Calculated properties

- ordered In0.25Ga0.25Al0.5N (space group No. 166), +1% biaxial strain parallel to (0001): r2SCAN lattice constant a 3.029 Å, lattice constant c 29.57 Å, density 6.245 g/cm³, mean distance to the nearest neighbour 2.107 Å, shortest distance from N to its first shell of neighbours 2.068 Å, longest distance from N to its first shell of neighbours 2.276 Å